Compound; Symmetry; Case; Functional; Ionization potential [eV]
trigonal YTlGeBr₆ (11-20) surface; P312; film 10.8 angstroms in thickness; LDA; 6.75